Simulation summary

According to ωB97M-V/SMD//B3LYP-D4, the intermediate in the aqueous oxidation of the Si-H bond of Si(SiH3)3-H (a cluster model of silicon) by H2O2 (3 further explicit waters, etchant at 1 mol/L, multistep oxidation; at this point: adduct) has a Si-H WBO (bond to leaving group) of 0.91, an intrinsic atomic orbital (IAO) charge on the Si center of 0.21 e, an IAO charge on the leaving H of -0.14 e and a Si-O Wiberg bond order (new bond) of 0.21. At the r2SCAN+SOC + Boltzmann transport with a constant mean free path level, CsCl-type RuGa (relaxed using the r2SCAN functional) (remark: the same calculation in r2SCAN missed its lab check) shows an effective carrier density derived from the magnitude of the averaged Hall coefficient at 295 K of 4.33 ×10²² cm⁻³ and a Hall mobility per nm of mean free path at 295 K of 2.43 cm² V⁻¹ s⁻¹. According to DFT (r2SCAN), (O₂)_i in a-InGaZnO₄ (next to a cavity, relaxed structure at charge 0: triplet-state O₂, first O not metal-bound, second O bound to Zn at 2.25 Å, E_F = E_C, O₂ gas reference) (remark: a learned potential made the glass; not checked against measurements, and a related check on crystals missed; without dispersion; one site in one model) has a defect formation energy E^f[X^q] for q = 0 of 1.12 eV, a defect formation energy E^f[X^q] for q = -1 of 0.59 eV and a defect formation energy E^f[X^q] for q = -2 of 0.42 eV. At the rev-vdW-DF2//r2SCAN+rVV10 level, HfCl4 adsorbed on a full inhibitor layer of butanethiol (bound by BuSH → C4H9* + S* + ½ H2; 2.7 per nm²) on bare W(110) surface (supercell area of 1.48 nm²) (remark: not checked against measurements) shows a molecular adsorption energy (negative if bound) of -0.52 eV. At the HSE06 ΔSCF on r2SCAN geometries level, a substitutional In impurity neighboring a substitutional Sb impurity (In_Si–Sb_Si) in diamond cubic Si (charge 0, atom: In with 3 Si at 2.50 Å and 1 Sb at 2.74 Å, part of the defect) (remark: such values missed their lab check, which had only other elements; one k-point can split like atoms by about 0.3 eV) shows an In 3d core-level binding energy shift relative to substitutional In on the Si site in charge state -1 of 0.60 eV. At the r2SCAN-D4//ωB97X-D3(BJ) level, the prereaction complex for the addition MoO₂I₂(g) + CH₃OH(g) → MoO(CH₃O)(OH)I₂(g) (multiplicity: singlet) (remark: not checked against measurements) shows an enthalpy minus the summed enthalpies of the isolated reactants, all at 298 K of -37.6 kJ/mol. At the r2SCAN+rVV10 level, the reaction [C5H4N]* + Ru(dmbd)(CO)3 → [C5H4N]Ru(dmbd)(CO)2* + CO (Ru(dmbd)(CO)3 = tricarbonyl(2,3-dimethylbutadiene)ruthenium) at a full inhibitor layer of pyridine (bound by pyridine → C5H4N* + ½ H2; 4.5 per nm²) on clean TiN(100) (supercell area of 1.78 nm²) (remark: not checked against measurements; a structure isn't fully relaxed; from a constrained structure, not a true saddle) shows a saddle-point energy relative to the isolated reactants of 5.62 eV. According to r2SCAN + T-matrix and Boltzmann transport, a S-on-N substitution (S_N) in beta-Si₃N₄ (2c position of the N sublattice (on the triad axis), defect charge +1, 1E20 defects/cm3, 300 K, relaxation-time approx., free-carrier scattering not included) (remark: this method missed its lab check on dopants that give free carriers; the defect's scattering is probably a little low; this method makes the pure crystal's conductivity far too high) has a frequency below which phonons carry 50% of the heat of 3.6 THz and a phonon MFP at 50% thermal conductivity accumulation of 420 nm. At the DFT (r2SCAN) level, a Ga atom (neighbours O at 1.80, 1.84, 1.87 and 1.90 Å; nearest metal Zn at 2.69 Å; 2.67 Å from the defect) at an O vacancy holding two H (charge +1; as two H on metals; the missing O was bonded to 2 Ga and 1 Zn; nearest metals Ga at 1.7 Å, Zn at 1.8 Å, Ga at 2.9 Å, Zn at 3.5 Å and Zn at 3.5 Å) in amorphous Ga-Zn-O with Ga:Zn = 1:5 (remark: a learned potential made the glass; this form is never the stable one in HSE06) shows a s-orbital spin population in the atom's PAW sphere of -0.002 electrons, an atomic p spin population (PAW sphere) of -0.002 electrons and a d-orbital spin population in the atom's PAW sphere of 0.001 electrons. At the ωB97M-V//ωB97X-D3(BJ) level, gaseous Rh(thf) (name: (tetrahydrofuran)rhodium) (remark: not checked against measurements; a ground state's spin is unsure) shows an adiabatic electron affinity (anion is a weakly bound complex of fragments) of 0.62 eV. At the PBEsol ΔSCF on r2SCAN+rVV10 geometries level, a surface Si atom (bonded to Si and 3 Ni, and to 2 O of the adsorbate; 0.6 Å above the adsorbate-free surface's top heavy atom) beside reacted RuO4 (split into O3Ru (on Ni and Si) and O (on Si)) on pristine (010) facet of Pnma NiSi (smallest lattice constant b) (adsorbed at a surface density of 0.89 × 10¹⁴ per cm²) (remark: its lab check passed, but had no case like this; the thin slab distorts; the surface is metastable, as it has a lower form; other products may be lower) shows a Si 2p3/2 core-level binding energy (CLBE, Fermi-level reference, aligned to one measured peak) of 100.83 eV and a binding energy offset of the silicon 2p3/2 photoemission peak from the substrate's own peak of 1.07 eV. According to harmonic transition-state theory on RPBE//rev-vdW-DF2, CoI₂(ads) → CoI(ads) + I(ads) on the Co(0001) surface (remark: no saddle was found on the path) has a log10(k_f/s⁻¹) at 200 °C of 11.2, a log10(k_f/s⁻¹) at 300 °C of 11.6, a log10(k_f/s⁻¹) at 400 °C of 11.9 and a log10 of the reverse rate constant in s⁻¹ at 300 °C, per site at unit coverages of 11.8. According to CCSD(T)//ωB97X-D3(BJ), the gas-phase reaction e + MoCl₃Br₂ → MoCl₂Br₂ + Cl⁺ + 2e (remark: not checked against measurements; some of this molecule's thresholds have a large triples correction) has a thermochemical reaction threshold ΔE(0 K) of 14.76 eV. At the r2SCAN-D4/SMD//B3LYP-D4 with no outer waters level, the complexation of aqueous [Sb(OH)₃] by C₃H₄O₄ to form [Sb(C₃H₂O₄)(OH)(H₂O)] with loss of H₂O (ligand, in any protonation state: malonate) (remark: not checked against measurements, and ωB97M-V/SMD's mean absolute error on binding constants is 8.1 log units) shows a log_10 K (25 °C) of 0.5. At the HSE06 ΔSCF level, a Si atom (bonded to 3 O at 1.58 to 1.62 Å and 1 F at 1.63 Å; bonded to the added F; 1.4 Å into the amorphous SiO2 from the interface) at an O vacancy with added F (charge +1; 0.1 Å into the amorphous HfO2 from the interface) in a stack of bilayer of a-HfO₂ on top of a-SiO₂ (remark: atoms' shifts narrowly missed their lab check; one small model of the interface; the frozen core made Si's shifts 12% too large in test molecules) shows a Si 2p CLS vs. mean BE inside defect-free a-SiO₂ of 1.37 eV. According to a collision-limit estimate on PBE0-D3(BJ), the gas-phase reaction [La(NHtBu)3]2 → 2 La(NHtBu)3 (remark: not checked against measurements) has a log10(k∞,max/s⁻¹) at 200 °C of -3.7, a log10(k∞,max/s⁻¹) at 300 °C of 0.5 and a log10(k∞,max/s⁻¹) at 400 °C of 3.4. According to rev-vdW-DF2, solid Ga2(OtBu)2(Me)2Cl2 (P21/c molecular crystal with 2 formula units in the primitive unit cell) has a mean Ga-Cl bond length of 2.217 angstrom, a mean Ga-O bond length of 1.937 angstrom, a mean Ga-C bond length of 1.946 angstrom, a shortest intermolecular Cl···H distance of 2.73 angstrom, a closest intermolecular H···H contact of 2.39 angstrom and a shortest intermolecular C···H distance of 3.02 angstrom. According to r2SCAN+rVV10, the reaction Al* + H(Me2amd)(g) → Al(Me2amd)* + H* (on O) (Me2amd = N,N'-dimethylacetamidinate) at a top Al atom (originally bonded to 3 O) on bare amorphous Al2O3 (1.11 nm² cell) (remark: not checked against measurements; one patch of a glass that a learned potential made) has a reaction energy of the ligand uptake step of -2.81 eV. At the TASK on r2SCAN geometries level, boron-doped silicon (Fd-3m) with a substitutional dopant concentration of 2.3×10²⁰ cm⁻³ (0.463 at.%) (periodic dopants in the neutral charge state, lattice vectors of the r2SCAN-relaxed undoped host, spin-orbit effects omitted) (remark: not checked against measurements) shows a VBM position above E_F of 0.132 eV and an E_CBM − E_F of 1.145 eV. According to ωB97X-D3(BJ), gaseous Mg(NEt2)(OH)⁻ (doublet, anion of: (diethylamido)(hydroxo)magnesium) has a magnesium–nitrogen distance of 1.978 angstrom, a magnesium–oxygen distance of 1.884 angstrom and an angle between the Mg–N and Mg–O bonds of 125 °. At the LAK on r2SCAN geometries level, an O atom (neighbours Ga at 1.84 Å (which has 3 O), Zn at 1.93 Å (4 O), In at 2.15 Å (5 O); 3.18 Å from the defect) at an O vacancy (charge +1; the missing O was bonded to 2 In, 1 Ga and 1 Zn; nearest metals Ga at 2.0 Å, Zn at 2.5 Å, In at 2.7 Å, In at 3.1 Å and In at 3.6 Å) in amorphous 3:2:1 indium-gallium-zinc oxide (remark: a learned potential made the glass; it may ionize in a larger cell; this form is never the stable one in HSE06) shows a s-orbital spin population in the atom's PAW sphere of 0.008 electrons and an atomic p spin population (PAW sphere) of 0.047 electrons. At the DFT (PBEsol) level, Sc-doped polar orthorhombic Hf₀.₅Zr₀.₅O₂ (Pca2₁) with Sc on 6.25% of cation sites and charge-compensating vacancies on 1.56% of O sites ((001) layer under equibiaxial strain of +1%, one Hf₁₅Zr₁₅Sc₂O₆₃ special quasi-random cell, domain-wall-free switching through Pbcm with oxygen displaced across the cation layers) (remark: not checked against measurements) shows an energy barrier for polarization reversal of 153.0 meV per formula unit, an energy difference between the reversed and initial states at fixed dopant positions of 2.4 meV per formula unit and a ferroelectric polarization P_s along c, half of the total reversal 2P_s of 67.4 μC/cm2. According to r2SCAN-D4/SMD//B3LYP-D4 with 12 explicit outer waters, the aqueous-phase complex formation equilibrium [In(H₂O)₆]³⁺ + H₂PO₄⁻ ⇄ [In(H₂PO₄)(H₂O)₅]²⁺ + H₂O (ligand, in any protonation state: phosphate) (remark: the same calculation in ωB97M-V/SMD missed its lab check; the method's mean absolute error on like measurements is 1.9 log units) has a lg K for complex formation at 25 °C of 1.2. According to DFT (r2SCAN), an extra Ru atom in amorphous Ta4N5 (relaxed from the largest voids, mean over sites) (remark: a learned potential made the glass) has a Bader charge of Ru at its equilibrium site of -0.06 e, an atoms-in-molecules (AIM) volume of Ru at its stable site of 16.5 Å³, a m_Ru at the local minimum of 0.0 μB and a shortest interatomic distance from Ru after relaxation of 2.06 angstrom. According to ωB97M-V//ωB97X-D3(BJ), the gas-phase dissociative electron attachment e⁻ + Ir(EtCp)2 → Ir(EtCp)⁻ + EtCp (remark: not checked against measurements) has a thermochemical reaction threshold ΔE(0 K) of 3.57 eV. At the rev-vdW-DF2 level, Ir self-diffusion along the coincidence interface of Ir(111) with two sheets of graphene (matched at 13:16 surface cells, rotated by 13.9°, graphene strained by -0.5% and -0.5%) (remark: the same calculation in r2SCAN missed its lab check; an idealized interface) shows an iridium vacancy migration barrier in the [1̄01] direction of 2.21 eV, an iridium vacancy migration barrier in the [12̄1] direction of 2.21 eV, an Ir self-interstitial migration energy along [1̄01] of 0.79 eV and an Ir self-interstitial migration energy along [12̄1] of 0.79 eV. According to a collision-limit estimate on ωB97M(2)//PBE0-D3(BJ), the gas-phase reaction V(O)Et3 → V(O)Et2 + Et (remark: not checked against measurements) has a log10(k∞,max/s⁻¹) at 200 °C of -5.3, a log10(k∞,max/s⁻¹) at 300 °C of -1.1 and a log10(k∞,max/s⁻¹) at 400 °C of 1.8. According to DFT (PBEsol), scandium-doped wurtzite GaN (25% of cation sites) (0 GPa, Ga₃₆Sc₁₂N₄₈ quasirandom supercell, single configuration) (remark: not checked against measurements) has an open-circuit longitudinal sound velocity along the c axis of 7.16 km s⁻¹. At the r2SCAN on HSE06 geometries level, a W-on-Ga substitution (W_Ga) in monoclinic Ga₂O₃ (charge +2, spin 1/2, on the Ga site with 6 O at a mean 2.00 Å, about Cs symmetry, nucleus: O with 2 Ga at 1.89 to 2.04 Å and 1 W at 1.93 Å, 1.93 Å from the atom with the most spin, mean of 2 alike) shows a site spin magnetisation (Voronoi-cell integration) of 0.050 electrons. According to rev-vdW-DF2, solid Hf(C8H14NO2)2(OiPr)2 (C8H14NO2 has SMILES CCN(CC)C(=O)C=C(C)[O-]) (hypothetical P21/c molecular crystal with 4 formula units in the primitive cell, packing taken from the Zr analog) has a mean Hf-O bond length of 2.076 angstrom, a shortest intermolecular C···H distance of 2.79 angstrom, a closest intermolecular H···H contact of 2.24 angstrom, a shortest intermolecular O···H distance of 2.56 angstrom and a shortest intermolecular Hf···C distance of 4.14 angstrom. According to DFT (r2SCAN), an As-on-Al substitution (As_Al) in wurtzite AlN in #186 (ground-state structure at each charge state q) (remark: not checked against measurements) has a (0/-2) level relative to the valence band maximum of 3.98 eV, a pressure coefficient of the (0/-2) charge transition level with respect to the valence band edge of 21 meV/GPa and a pressure derivative of the (0/-2) level depth below the conduction-band minimum of 21 meV/GPa. According to rev-vdW-DF2, AlBr_ads → Al_ads + Br_ads on the (110) surface of molybdenum (remark: an earlier saddle may be higher; the saddle is mainly another motion than the bond's breaking) has a TS Al···Br distance (bond cleavage) of 2.85 angstrom, a rigid-slab imaginary frequency at the first-order saddle point, given as a positive number of 35 1/cm, a net QTAIM charge on the adsorbate in the transition state of -0.03 e and a ΔE_ZPE‡ for the forward reaction of -0.01 eV.